Relaxed structures from a DFT study of an O vacancy near the interface of SiO2 on GaN(1-100)

They can include metastable forms and reference structures, such as a clean host or a free molecule. Learned potentials proposed many of the starting structures, and made any amorphous part.

A periodic cell (Ga80H4N80O69Si35, charge +1, net moment 1 μB), relaxed in r2SCAN:
268
Lattice="12.7344 0 0 0 10.3688 0 -0.7418 0.9081 25.2844" pbc="T T T"
N 10.884 4.721 0.451
Ga 10.897 2.744 0.613
N 4.562 4.847 0.613
Ga 1.386 8.048 0.607
N 1.456 10.037 0.603
Ga 1.396 2.8 0.688
N 7.705 4.618 0.711
N 1.383 4.753 0.671
Ga 7.733 8.024 0.703
Ga 10.924 7.954 0.679
N 10.845 9.905 0.661
Ga 4.585 2.888 0.798
Ga 4.544 8.068 0.812
N 4.617 10.02 0.835
Ga 7.725 2.704 0.949
N 7.693 9.993 0.913
Ga 12.517 0.243 1.503
Ga 12.478 5.432 1.486
N 12.506 2.192 1.581
Ga 9.325 5.371 1.567
Ga 2.96 5.482 1.587
N 9.333 7.318 1.644
N 12.545 7.382 1.6
Ga 9.338 0.218 1.736
Ga 2.98 0.284 1.696
N 2.976 2.235 1.683
N 9.396 2.162 1.737
Ga 6.156 5.429 1.651
N 2.913 7.423 1.677
N 6.152 7.372 1.691
Ga 6.141 0.271 1.844
N 6.103 2.21 1.834
Ga 12.505 2.82 3.42
N 2.964 4.806 3.43
N 9.339 4.771 3.433
N 12.499 4.782 3.359
Ga 12.527 8.006 3.433
N 12.522 9.969 3.384
Ga 9.364 2.818 3.53
Ga 2.961 2.85 3.501
N 6.143 4.798 3.495
Ga 2.934 8.021 3.505
Ga 6.151 7.996 3.527
Ga 9.342 7.97 3.478
N 9.345 9.926 3.538
N 2.96 9.978 3.506
Ga 6.141 2.849 3.608
N 6.143 9.944 3.618
Ga 1.349 5.423 4.336
Ga 10.94 5.413 4.349
Ga 1.347 0.243 4.376
Ga 10.957 0.216 4.387
N 1.352 2.198 4.382
N 10.956 2.172 4.417
Ga 4.536 5.437 4.395
Ga 7.757 5.415 4.391
N 1.35 7.373 4.422
N 4.532 7.381 4.431
N 7.754 7.359 4.431
N 10.951 7.362 4.399
Ga 4.535 0.24 4.462
Ga 7.763 0.22 4.462
N 4.529 2.194 4.459
N 7.766 2.178 4.453
Ga 1.358 2.821 6.215
Ga 10.936 2.813 6.237
N 1.361 4.777 6.189
N 4.546 4.782 6.235
N 7.751 4.769 6.235
N 10.933 4.769 6.204
Ga 10.949 7.994 6.239
N 10.944 9.947 6.234
N 1.36 9.961 6.223
Ga 4.545 2.828 6.27
Ga 7.759 2.814 6.271
Ga 1.364 8.007 6.254
Ga 4.539 8.006 6.269
Ga 7.751 7.996 6.263
N 7.755 9.945 6.289
N 4.544 9.955 6.284
N 2.944 2.18 7.148
Ga 2.943 5.418 7.133
Ga 6.149 5.412 7.134
Ga 9.35 5.4 7.139
Ga 12.519 5.411 7.131
N 6.154 2.175 7.165
N 9.351 2.171 7.187
N 12.515 2.171 7.156
N -0.206 7.361 7.214
N 2.945 7.369 7.21
N 6.141 7.361 7.178
N 9.358 7.351 7.167
Ga 2.943 10.595 7.162
Ga 6.149 10.588 7.173
Ga 9.359 10.584 7.167
Ga 12.519 10.586 7.165
Ga -0.225 2.802 8.973
Ga 2.954 2.819 8.962
Ga 6.157 2.807 8.986
Ga 9.338 2.796 9.019
N -0.21 4.762 8.976
N 2.944 4.776 8.972
N 6.146 4.763 8.975
N 9.346 4.754 8.995
Ga 6.136 7.999 9.01
Ga 9.363 7.987 8.991
N -0.217 9.943 9.008
N 6.151 9.945 9.008
N 9.351 9.936 9.007
N 2.954 9.952 8.995
Ga -0.187 7.999 9.061
Ga 2.947 8.008 9.057
N 1.366 2.159 9.863
N 4.558 2.165 9.869
N 7.733 2.164 9.947
N 10.931 2.153 9.934
Ga 1.366 5.437 9.906
Ga 4.543 5.422 9.865
Ga 7.734 5.383 9.87
Ga 10.95 5.387 9.89
N 7.758 7.333 9.883
Ga 1.376 10.563 9.93
Ga 4.547 10.575 9.909
Ga 7.752 10.58 9.909
Ga 10.93 10.564 9.941
N 10.944 7.336 9.969
N 4.543 7.37 9.985
N 1.39 7.379 10.09
Ga 1.378 2.856 11.632
Ga 4.542 2.83 11.659
N 7.715 4.698 11.739
N 1.352 4.822 11.726
N 4.545 4.789 11.675
Ga 7.765 8.01 11.671
N 4.529 9.944 11.736
N 7.749 9.94 11.738
Ga 7.693 2.749 11.796
Ga 10.956 2.763 11.761
N 10.962 4.718 11.752
Ga 4.561 8.012 11.835
Ga 10.946 7.977 11.791
N 1.393 9.916 11.752
N 10.931 9.911 11.784
Ga 1.403 8.002 12.014
Ga 9.334 5.317 12.445
N 2.946 2.224 12.526
N -0.153 2.115 12.614
N 9.335 2.15 12.646
Ga 6.114 5.366 12.64
N 9.307 7.228 12.624
N 6.245 7.318 12.631
N 6.078 2.116 12.728
Ga 2.975 5.409 12.654
Ga -0.183 10.522 12.689
Ga 6.126 10.526 12.67
Ga 2.956 10.608 12.721
Ga -0.203 5.359 12.762
Ga 9.327 10.51 12.815
N -0.28 7.314 12.944
N 3.088 7.37 13.095
H 9.361 2.443 13.624
Si 0.036 2.732 14.24
Si 2.894 2.868 14.166
O -0.258 4.308 14.246
O 6.01 4.402 14.173
O 2.887 4.457 14.165
O 6.125 9.55 14.217
H 2.873 10.298 14.2
Si 5.752 2.831 14.324
Si 6.349 7.973 14.264
O -0.075 9.63 14.29
Si 9.264 7.26 14.366
Si 12.12 8.151 14.514
O 1.509 2.313 14.793
O 4.272 2.357 14.825
O 9.51 5.645 14.762
O 10.489 8.178 14.811
Si 3.603 7.512 14.871
O 7.808 7.638 14.921
O 5.182 7.089 14.956
O 11.68 1.881 15.077
O 6.668 2.181 15.453
O 3.683 8.954 15.651
O 2.756 6.517 15.813
O -0.085 7.342 15.798
O 7.92 4.231 16.345
Si 9.38 4.859 16.262
O 10.4 3.645 16.36
Si 11.371 2.381 16.577
Si 7.292 2.807 16.797
O 8.297 1.619 17.142
O -0.008 2.899 17.264
Si 3.878 9.213 17.259
O 9.618 5.893 17.441
Si 0.035 7.636 17.404
O 10.778 1.169 17.451
Si 2.724 6.469 17.451
O 0.419 9.201 17.501
O 2.791 10.361 17.617
O 1.183 6.619 17.923
O 3.568 7.764 17.933
O 5.276 9.654 17.97
O 6.386 3.144 18.07
O 3.377 5.147 18.095
Si 9.358 1.171 18.238
O 11.45 7.418 18.293
Si 1.427 10.05 18.434
Si 0.417 2.588 18.797
Si 10.13 6.638 18.789
O 9.009 10.101 18.799
O 0.756 1.027 18.965
O 1.659 3.495 19.137
O 8.914 7.587 19.229
O 4.182 2.887 19.294
Si 3.116 4.087 19.303
O 9.406 2.318 19.377
Si 5.764 2.66 19.482
Si 5.607 9.933 19.564
O 6.063 1.105 19.728
O 1.808 9.087 19.651
O 11.947 3.01 19.766
Si 8.524 9.005 19.878
O 10.482 5.69 20.056
O 6.909 9.077 20.053
Si 10.616 2.443 20.462
O 4.277 9.682 20.477
O 6.378 3.477 20.741
O 3.183 4.75 20.761
O 3.359 7.311 20.84
Si 2.905 8.843 20.8
O 10.929 0.949 20.95
O 8.192 5.346 21.2
O 5.52 5.903 21.219
O 9.393 9.205 21.241
Si 9.787 5.106 21.412
O 10.124 3.526 21.542
Si 3.914 5.97 21.491
Si 6.697 4.835 21.559
O 12.042 9.004 21.779
Si 10.722 9.963 21.809
O 2.052 9.152 22.125
O 10.377 5.775 22.785
Si 0.578 9.298 22.788
O 3.489 5.866 23.061
O 0.322 10.887 23.105
O 6.676 4.699 23.178
O 10.548 10.475 23.322
O 8.213 11.052 23.835
O 2.629 0.892 23.851
O 5.428 11.079 23.894
O 8.268 6.611 23.96
O 5.629 6.846 24.146
Si 9.872 6.49 24.154
O 0.546 8.438 24.152
Si 9.74 1.059 24.305
Si 1.095 1.296 24.263
Si 6.891 5.87 24.268
O 10.077 2.625 24.381
O 0.784 2.859 24.369
Si 4.033 6.653 24.355
O 10.424 7.958 24.393
Si 4.029 1.308 24.506
O 4.073 2.905 24.541
O 3.469 8.131 24.52
H 7.056 8.738 24.481
Si 6.86 1.179 24.553
O 6.954 2.753 24.666
H 0.668 5.999 24.988

A periodic cell (Ga80H4N80O69Si35), relaxed in r2SCAN:
268
Lattice="12.7344 0 0 0 10.3688 0 -0.7418 0.9081 25.2844" pbc="T T T"
N 10.893 4.704 0.427
Ga 10.905 2.73 0.603
N 4.57 4.84 0.623
Ga 1.393 8.04 0.61
N 1.464 10.03 0.605
Ga 1.405 2.792 0.692
N 7.711 4.612 0.708
N 1.395 4.746 0.674
Ga 10.932 7.936 0.66
Ga 7.74 8.016 0.7
N 10.851 9.89 0.651
Ga 4.593 2.882 0.805
Ga 4.549 8.059 0.807
N 4.621 10.013 0.832
N 7.696 9.985 0.91
Ga 7.732 2.699 0.954
Ga 12.521 0.235 1.502
Ga 12.483 5.422 1.48
N 12.512 2.185 1.58
Ga 9.337 5.362 1.557
Ga 2.969 5.477 1.598
N 9.342 7.31 1.634
N 12.55 7.374 1.592
Ga 9.347 0.21 1.73
Ga 2.986 0.28 1.699
N 2.982 2.231 1.689
N 9.405 2.154 1.733
Ga 6.165 5.425 1.657
N 2.921 7.419 1.677
N 6.159 7.369 1.688
Ga 6.146 0.265 1.844
N 6.11 2.205 1.838
Ga 12.514 2.819 3.422
N 2.975 4.806 3.438
N 9.349 4.77 3.426
N 12.508 4.781 3.355
Ga 12.535 8.003 3.43
N 12.531 9.967 3.38
Ga 9.374 2.818 3.529
Ga 2.97 2.851 3.509
N 6.152 4.798 3.498
Ga 2.944 8.021 3.507
Ga 6.158 7.996 3.528
Ga 9.352 7.967 3.472
N 9.353 9.925 3.531
N 2.969 9.978 3.505
Ga 6.149 2.849 3.614
N 6.149 9.945 3.616
Ga 1.356 5.424 4.345
Ga 1.356 0.245 4.378
Ga 10.966 0.218 4.386
N 1.36 2.2 4.385
N 10.965 2.175 4.416
Ga 4.548 5.439 4.41
Ga 7.769 5.417 4.396
Ga 10.949 5.414 4.352
N 1.36 7.375 4.417
N 4.541 7.384 4.432
N 7.763 7.361 4.423
N 10.96 7.364 4.391
Ga 4.541 0.243 4.468
Ga 7.77 0.223 4.459
N 4.538 2.198 4.467
N 7.776 2.182 4.452
Ga 1.369 2.829 6.225
Ga 10.945 2.822 6.243
N 1.371 4.784 6.196
N 4.563 4.789 6.247
N 7.764 4.778 6.236
N 10.942 4.778 6.204
Ga 10.961 8.001 6.236
N 1.376 9.967 6.219
N 10.956 9.955 6.227
Ga 4.556 2.836 6.284
Ga 7.769 2.824 6.277
Ga 1.379 8.011 6.254
Ga 4.549 8.011 6.277
Ga 7.759 8.003 6.261
N 4.548 9.962 6.285
N 7.76 9.954 6.281
Ga -0.21 5.418 7.15
Ga 2.955 5.426 7.149
N -0.209 2.183 7.16
N 2.954 2.188 7.158
N 6.166 2.188 7.173
N 9.36 2.184 7.186
Ga 6.169 5.42 7.161
Ga 9.36 5.412 7.156
N -0.191 7.369 7.2
N 2.956 7.378 7.215
N 6.152 7.37 7.174
N 9.367 7.363 7.151
Ga -0.2 10.597 7.16
Ga 2.952 10.601 7.177
Ga 6.154 10.6 7.173
Ga 9.366 10.597 7.159
Ga -0.215 2.824 8.986
Ga 2.965 2.827 8.981
Ga 6.172 2.831 9.004
Ga 9.347 2.823 9.026
N -0.209 4.78 8.992
N 2.961 4.786 8.982
N 6.178 4.783 9.002
N 9.357 4.772 8.998
Ga 6.15 8.007 9.014
Ga 9.372 8.005 8.98
N -0.195 9.954 8.991
N 2.962 9.962 9.009
N 6.152 9.957 8.996
N 9.357 9.96 8.988
Ga -0.167 8.006 9.05
Ga 2.961 8.016 9.076
N 1.373 2.165 9.872
N 4.572 2.175 9.877
N 10.94 2.188 9.939
Ga 1.376 5.447 9.92
Ga 4.565 5.431 9.886
Ga 7.778 5.396 9.946
Ga 10.939 5.395 9.945
N 7.772 7.348 9.864
N 10.961 7.347 9.917
Ga 4.559 10.584 9.926
Ga 7.747 10.612 9.886
Ga 10.952 10.599 9.901
N 7.748 2.2 9.963
N 4.561 7.382 9.992
Ga 1.38 10.568 9.953
N 1.401 7.391 10.095
Ga 1.379 2.86 11.649
Ga 4.561 2.836 11.676
N 1.368 4.826 11.731
N 4.572 4.794 11.689
Ga 7.793 8.022 11.656
Ga 10.969 7.99 11.722
N 10.955 9.94 11.706
N 7.736 9.968 11.685
Ga 7.723 2.817 11.827
Ga 10.948 2.827 11.778
N 7.801 4.76 11.814
N 10.918 4.77 11.795
N 1.382 9.92 11.782
N 4.546 9.951 11.751
Ga 4.599 8.015 11.858
Ga 1.4 8.001 12.05
N 2.955 2.217 12.527
N -0.162 2.129 12.624
N 6.279 7.325 12.631
N 9.355 7.397 12.612
Ga 9.342 10.559 12.604
N 6.1 2.13 12.741
N 9.348 2.128 12.654
Ga 2.994 5.405 12.668
Ga 6.159 5.373 12.662
Ga -0.214 10.526 12.708
Ga 6.153 10.533 12.689
Ga 2.963 10.605 12.73
Ga -0.216 5.361 12.757
Ga 9.368 5.433 12.8
N -0.287 7.309 12.911
N 3.131 7.368 13.104
H 9.386 2.389 13.641
Si 2.898 2.851 14.171
O 2.897 4.438 14.171
O 5.986 4.41 14.194
Si 9.408 8.137 14.248
O 6.175 9.528 14.215
O 9.251 9.746 14.206
H 2.866 10.281 14.207
Si 0.04 2.75 14.252
Si 5.757 2.837 14.341
O -0.171 4.333 14.259
Si 6.465 7.954 14.283
O -0.328 9.593 14.284
Si 11.843 8.091 14.466
O 9.62 5.18 14.612
O 1.51 2.284 14.789
O 4.276 2.337 14.829
Si 3.675 7.504 14.868
O 7.951 7.584 14.868
O 5.258 7.099 14.976
O 11.645 1.937 15.075
O 6.671 2.18 15.465
O 3.714 8.941 15.662
O 2.788 6.509 15.783
O -0.371 7.358 15.809
Si 9.446 4.779 16.165
O 7.976 4.182 16.428
Si 11.396 2.323 16.622
O 10.448 3.602 16.637
Si 7.329 2.768 16.81
O 8.297 1.533 17.12
O 0.084 2.721 17.267
O 9.676 5.948 17.265
Si 3.868 9.174 17.272
Si 2.674 6.449 17.413
Si -0.061 7.637 17.382
O 10.8 1.073 17.457
O 0.395 9.185 17.489
O 2.775 10.315 17.644
O 1.114 6.604 17.81
O 3.53 7.724 17.936
O 5.263 9.607 17.992
O 6.412 3.07 18.09
O 3.285 5.12 18.091
Si 9.362 1.088 18.207
O 11.418 7.44 18.368
Si 1.41 9.984 18.454
Si 10.082 6.586 18.694
Si 0.428 2.494 18.828
O 9.008 10.015 18.77
O 0.776 0.944 19.076
O 1.639 3.43 19.21
O 8.849 7.501 19.192
O 4.178 2.878 19.267
Si 3.088 4.056 19.305
O 9.372 2.22 19.369
Si 5.752 2.621 19.485
O 1.787 8.981 19.644
Si 5.592 9.89 19.581
O 11.914 2.944 19.727
O 6.02 1.065 19.768
Si 8.511 8.929 19.849
O 10.413 5.606 19.961
O 6.901 9.041 20.066
Si 10.585 2.388 20.435
O 4.256 9.629 20.486
O 6.344 3.438 20.76
O 3.181 4.712 20.768
Si 2.883 8.798 20.802
O 3.332 7.27 20.883
O 10.915 0.907 20.956
O 8.165 5.31 21.193
O 5.507 5.877 21.226
O 9.397 9.13 21.209
Si 9.765 5.068 21.355
O 10.101 3.488 21.507
Si 3.904 5.928 21.506
Si 6.678 4.801 21.56
O 12.038 8.975 21.786
Si 10.703 9.913 21.795
O 2.037 9.156 22.121
O 10.36 5.756 22.73
Si 0.568 9.288 22.791
O 3.492 5.823 23.083
O 0.307 10.875 23.121
O 6.661 4.68 23.183
O 10.522 10.428 23.31
O 2.628 0.886 23.847
O 8.21 11.049 23.829
O 8.269 6.59 23.945
O 5.428 11.077 23.893
Si 9.875 6.463 24.117
O 5.631 6.837 24.146
O 0.55 8.426 24.156
Si 9.744 1.038 24.292
Si 1.094 1.286 24.265
Si 6.891 5.855 24.263
O 10.092 2.603 24.371
O 0.789 2.851 24.371
Si 4.037 6.635 24.361
O 10.43 7.929 24.375
Si 4.028 1.303 24.505
O 4.071 2.899 24.546
O 3.47 8.114 24.518
H 7.062 8.73 24.477
Si 6.86 1.175 24.553
O 6.956 2.748 24.672
H 0.684 5.993 24.992

A periodic cell (Ga80H4N80O69Si35, charge +1, net moment 1 μB), relaxed in r2SCAN:
268
Lattice="12.7344 0 0 0 10.3688 0 -0.7418 0.9081 25.2844" pbc="T T T"
N 10.891 4.71 0.454
Ga 10.9 2.732 0.621
N 4.563 4.829 0.602
Ga 1.39 8.032 0.596
N 1.458 10.023 0.608
Ga 1.4 2.784 0.704
N 7.709 4.6 0.716
N 1.387 4.735 0.682
Ga 10.925 7.943 0.688
Ga 7.737 8.006 0.706
N 10.847 9.892 0.663
Ga 4.588 2.87 0.803
Ga 4.547 8.048 0.808
N 4.619 10.001 0.839
N 7.694 9.975 0.919
Ga 7.727 2.687 0.958
Ga 12.518 0.226 1.509
Ga 12.482 5.416 1.494
N 12.507 2.175 1.591
Ga 9.329 5.353 1.572
Ga 2.967 5.463 1.591
N 9.335 7.3 1.65
N 12.552 7.367 1.599
Ga 9.34 0.201 1.742
Ga 2.983 0.265 1.702
N 9.399 2.145 1.745
N 2.981 2.216 1.695
Ga 6.157 5.409 1.65
N 2.915 7.404 1.672
N 6.155 7.352 1.691
N 6.105 2.191 1.842
Ga 6.143 0.251 1.85
Ga 12.509 2.799 3.43
N 9.344 4.75 3.44
N 2.972 4.785 3.437
N 12.503 4.762 3.367
Ga 12.533 7.985 3.434
N 12.525 9.949 3.389
Ga 2.968 2.829 3.513
Ga 9.367 2.798 3.539
N 6.147 4.777 3.497
Ga 9.345 7.949 3.483
Ga 2.94 7.999 3.502
Ga 6.155 7.973 3.528
N 9.347 9.905 3.543
N 2.966 9.956 3.512
Ga 6.145 2.828 3.617
N 6.148 9.922 3.623
Ga 1.354 5.399 4.343
Ga 1.352 0.221 4.38
Ga 10.96 0.194 4.393
N 10.959 2.15 4.428
N 1.357 2.176 4.391
Ga 4.545 5.413 4.405
Ga 7.761 5.392 4.399
Ga 10.943 5.391 4.358
N 1.357 7.349 4.418
N 7.757 7.335 4.433
N 10.956 7.34 4.399
N 4.537 7.358 4.431
Ga 4.541 0.217 4.471
Ga 7.766 0.198 4.468
N 4.537 2.171 4.474
N 7.77 2.156 4.465
Ga 1.363 2.796 6.226
Ga 10.938 2.787 6.25
N 7.758 4.742 6.245
N 10.934 4.743 6.214
N 1.365 4.751 6.199
N 4.561 4.755 6.249
Ga 1.372 7.98 6.248
Ga 10.953 7.968 6.238
N 1.368 9.935 6.226
N 10.946 9.921 6.239
Ga 4.556 2.802 6.287
Ga 7.764 2.788 6.285
Ga 4.547 7.979 6.269
Ga 7.755 7.969 6.264
N 4.554 9.929 6.294
N 7.758 9.919 6.295
Ga 2.952 5.39 7.137
Ga 12.52 5.381 7.145
N 6.165 2.149 7.19
N 9.354 2.143 7.205
N 12.518 2.146 7.169
N 2.951 2.152 7.159
Ga 6.165 5.381 7.16
Ga 9.353 5.372 7.158
N -0.198 7.331 7.202
N 2.952 7.341 7.202
N 6.147 7.332 7.178
N 9.362 7.323 7.165
Ga -0.21 10.561 7.162
Ga 2.951 10.568 7.166
Ga 6.158 10.561 7.189
Ga 9.36 10.556 7.175
Ga -0.225 2.777 8.989
Ga 2.964 2.788 8.974
Ga 6.174 2.779 9.016
Ga 9.34 2.768 9.04
N -0.216 4.733 8.995
N 2.956 4.744 8.975
N 6.174 4.733 9.01
N 9.349 4.72 9.013
Ga -0.178 7.964 9.041
Ga 2.957 7.978 9.045
Ga 6.145 7.964 9.008
Ga 9.364 7.952 8.988
N -0.211 9.912 9.001
N 2.964 9.922 9
N 6.165 9.914 9.027
N 9.35 9.906 9.015
N 1.37 2.126 9.869
N 4.567 2.133 9.884
Ga 7.765 5.338 9.941
Ga 10.938 5.339 9.933
Ga 1.375 5.402 9.902
Ga 4.556 5.387 9.874
N 7.76 7.292 9.877
N 10.958 7.292 9.935
Ga 1.38 10.533 9.923
Ga 4.556 10.545 9.92
Ga 10.938 10.543 9.924
Ga 7.76 10.554 9.934
N 7.748 2.14 9.998
N 10.931 2.13 9.962
N 4.548 7.337 9.972
N 1.398 7.345 10.068
Ga 1.381 2.819 11.639
Ga 4.557 2.793 11.676
N 1.366 4.783 11.719
N 4.56 4.75 11.68
Ga 10.958 7.945 11.728
Ga 7.751 7.971 11.656
N 1.39 9.883 11.745
N 4.537 9.911 11.748
N 10.951 9.88 11.749
Ga 10.933 2.723 11.802
N 7.787 4.667 11.838
N 10.925 4.68 11.808
Ga 4.568 7.974 11.817
N 7.756 9.905 11.765
Ga 7.728 2.711 11.867
Ga 1.425 7.966 11.975
N 2.95 2.189 12.532
N -0.156 2.082 12.632
N 6.229 7.273 12.614
N 9.329 7.277 12.565
N 9.35 1.994 12.739
Ga -0.199 5.305 12.74
Ga 6.132 5.32 12.657
Ga 2.987 5.363 12.659
Ga 9.37 5.366 12.678
Ga -0.181 10.495 12.67
Ga 6.127 10.483 12.703
Ga 2.955 10.577 12.715
N 6.087 2.076 12.766
Ga 9.363 10.384 12.759
N -0.258 7.263 12.891
N 3.079 7.344 13.046
H 9.392 2.303 13.714
Si 2.894 2.823 14.177
O -0.19 4.299 14.248
O 2.895 4.413 14.175
O 5.938 4.374 14.191
O 6.149 9.479 14.229
H 2.806 10.26 14.186
Si 0.046 2.715 14.252
Si 9.283 7.69 14.273
Si 6.338 7.891 14.267
O 9.458 9.326 14.296
O -0.221 9.583 14.274
Si 5.732 2.8 14.356
Si 12.017 8.08 14.407
O 9.694 5.837 14.704
O 1.509 2.26 14.799
O 4.259 2.289 14.842
Si 3.562 7.517 14.815
O 5.12 7.041 14.93
O 7.772 7.441 14.878
O 11.654 1.943 15.117
O 6.654 2.208 15.509
O 3.675 8.955 15.597
O 2.593 6.583 15.706
O 12.246 7.378 15.827
O 8.068 4.266 16.119
Si 9.488 5.011 16.172
O 10.553 3.839 16.434
Si 11.428 2.5 16.619
Si 7.406 2.922 16.738
O 8.412 1.734 17.085
Si 3.828 9.198 17.209
O 0.106 2.925 17.266
Si 2.566 6.492 17.344
O 9.562 6.016 17.409
Si -0.124 7.7 17.402
O 0.384 9.225 17.448
O 10.844 1.294 17.517
O 2.752 10.361 17.565
O 1.022 6.637 17.809
O 3.19 5.145 17.95
O 3.45 7.749 17.854
O 5.226 9.609 17.931
O 6.591 3.34 18.056
Si 9.39 1.231 18.233
O 11.351 7.553 18.378
Si 1.402 10.042 18.405
O 9.007 10.136 18.725
Si 0.451 2.575 18.813
Si 10.042 6.703 18.799
O 0.73 1 18.977
O 4.289 3.066 19.147
O 1.722 3.397 19.249
Si 3.114 4.149 19.231
O 8.815 7.625 19.262
O 9.384 2.318 19.431
Si 5.848 2.777 19.386
O 6.056 1.193 19.518
Si 5.573 10.022 19.491
O 1.808 9.062 19.606
O 11.946 3.039 19.72
Si 8.489 9.088 19.848
O 10.44 5.726 20.031
O 6.878 9.205 20.035
O 4.236 9.839 20.418
Si 10.638 2.47 20.462
O 3.2 4.895 20.645
O 6.41 3.479 20.734
Si 2.916 8.923 20.771
O 3.494 7.438 20.867
O 10.987 0.989 20.959
O 8.209 5.35 21.229
O 5.564 5.915 21.209
O 9.38 9.294 21.196
Si 9.805 5.131 21.411
O 10.177 3.561 21.545
Si 3.961 6.039 21.458
Si 6.718 4.832 21.566
O 12.031 9.018 21.767
Si 10.726 9.997 21.792
O 2.036 9.205 22.084
O 10.403 5.803 22.779
Si 0.571 9.314 22.773
O 3.512 5.877 23.02
O 0.31 10.897 23.113
O 6.67 4.682 23.183
O 10.541 10.478 23.313
O 8.211 11.04 23.841
O 2.626 0.875 23.858
O 5.427 11.061 23.9
O 8.276 6.586 23.964
O 0.558 8.442 24.131
Si 9.881 6.486 24.157
O 5.638 6.832 24.153
Si 9.738 1.05 24.308
Si 1.095 1.289 24.272
Si 6.896 5.85 24.274
Si 4.038 6.638 24.341
O 10.072 2.617 24.388
O 0.793 2.853 24.382
O 10.422 7.957 24.4
Si 4.028 1.29 24.512
O 4.071 2.886 24.547
O 3.472 8.116 24.513
H 7.068 8.722 24.484
Si 6.858 1.164 24.56
O 6.948 2.738 24.675
H 0.671 5.973 24.997
